DFT results

* Y3RhPt2Zn2In [No. 38]: r²SCAN optical absorption per unit volume of a small spherical particle in water between 400 and 700 nm 19 μm²/μm³, optical absorption per unit volume of a small spherical particle in water between 700 and 1350 nm 6.2 μm²/μm³
* AuAs3 [No. 25]: r²SCAN optical absorption per unit volume of a small spherical particle in water between 400 and 700 nm 8.7 μm²/μm³, optical absorption per unit volume of a small spherical particle in water between 700 and 1350 nm 3.5 μm²/μm³
* Ta4FeNi [No. 97]: r²SCAN optical absorption per unit volume of a small spherical particle in water between 400 and 700 nm 11 μm²/μm³, optical absorption per unit volume of a small spherical particle in water between 700 and 1350 nm 3.8 μm²/μm³
* V2Pd2C [No. 166]: r²SCAN optical absorption per unit volume of a small spherical particle in water between 400 and 700 nm 12 μm²/μm³, optical absorption per unit volume of a small spherical particle in water between 700 and 1350 nm 5.0 μm²/μm³
* LaPd6Ge4 [P-6m2]: r²SCAN optical absorption per unit volume of a small spherical particle in water between 400 and 700 nm 17 μm²/μm³, optical absorption per unit volume of a small spherical particle in water between 700 and 1350 nm 6.1 μm²/μm³
* Sn2AsS [No. 166]: r²SCAN optical absorption per unit volume of a small spherical particle in water between 400 and 700 nm 8.4 μm²/μm³, optical absorption per unit volume of a small spherical particle in water between 700 and 1350 nm 5.7 μm²/μm³
* Y2C2Se [C2/c]: r²SCAN optical absorption per unit volume of a small spherical particle in water between 400 and 700 nm 26 μm²/μm³, optical absorption per unit volume of a small spherical particle in water between 700 and 1350 nm 5.7 μm²/μm³
* Nb3Rh4Cu [No. 51]: r²SCAN optical absorption per unit volume of a small spherical particle in water between 400 and 700 nm 9.7 μm²/μm³, optical absorption per unit volume of a small spherical particle in water between 700 and 1350 nm 3.3 μm²/μm³
* CePd6Bi [No. 123]: r²SCAN optical absorption per unit volume of a small spherical particle in water between 400 and 700 nm 11 μm²/μm³, optical absorption per unit volume of a small spherical particle in water between 700 and 1350 nm 5.4 μm²/μm³
* Sc2W2Si2C [No. 12]: r²SCAN optical absorption per unit volume of a small spherical particle in water between 400 and 700 nm 13 μm²/μm³, optical absorption per unit volume of a small spherical particle in water between 700 and 1350 nm 5.3 μm²/μm³
* Hf2ZnGa [No. 38]: r²SCAN optical absorption per unit volume of a small spherical particle in water between 400 and 700 nm 19 μm²/μm³, optical absorption per unit volume of a small spherical particle in water between 700 and 1350 nm 7.6 μm²/μm³
* Nb3Te2 [No. 11]: r²SCAN optical absorption per unit volume of a small spherical particle in water between 400 and 700 nm 13 μm²/μm³, optical absorption per unit volume of a small spherical particle in water between 700 and 1350 nm 5.1 μm²/μm³
* Sr2Ca3Pd2 [No. 12]: r²SCAN optical absorption per unit volume of a small spherical particle in water between 400 and 700 nm 45 μm²/μm³, optical absorption per unit volume of a small spherical particle in water between 700 and 1350 nm 6.0 μm²/μm³
* La3Mg5 [No. 229]: r²SCAN optical absorption per unit volume of a small spherical particle in water between 400 and 700 nm 22 μm²/μm³, optical absorption per unit volume of a small spherical particle in water between 700 and 1350 nm 5.4 μm²/μm³
* Ca2Pd2Sn [No. 71]: r²SCAN optical absorption per unit volume of a small spherical particle in water between 400 and 700 nm 30 μm²/μm³, optical absorption per unit volume of a small spherical particle in water between 700 and 1350 nm 5.2 μm²/μm³
* SrY2Rh9 [No. 166]: r²SCAN optical absorption per unit volume of a small spherical particle in water between 400 and 700 nm 13 μm²/μm³, optical absorption per unit volume of a small spherical particle in water between 700 and 1350 nm 3.3 μm²/μm³